Computed values

1. (3 3 1)-oriented CaF2-type PtGa2 surface: DFT-r2SCAN E_surf 1.1 J m⁻²